compound	case	theory	remark	result
Σ3 (112)[11̄0] symmetric tilt CSL boundary in CsCl-type IrAl with Ir substituted by Cl	one solute atom per 0.88 nm²	DFT (r2SCAN)	not checked against measurements	ΔE_seg for the lowest-energy segregation site, bulk IrAl substitutional reference (negative = attractive) -1.52 eV
Si substituting for Ir at the metastable form of the coincidence interface of IrAl(110) with O-terminated α-quartz SiO2(0001)	substituting on the most compressed Ir site, one solute atom per 1.27 nm², matched at 10:6 surface cells, rotated by 0°, SiO2 strained by 1.4% and -0.6%	DFT (r2SCAN)	not checked against measurements; an idealized interface, with no sites tried inside the SiO2; the partner has distorted; the clean interface may be only metastable; the host has moments that may be an artifact	segregation energy from substitutional solution in the IrAl bulk (negative when the solute is bound) -3.04 eV